Simulation summary

Crystal, Space group, Theory, Result
Al8Mg, I4/mmm, DFT (r2SCAN), lowest zone-center optical phonon frequency (negative if imaginary) 172.9 1/cm
AlBiO4, Cmmm, DFT (r2SCAN), atomic volume 11 A^3/atom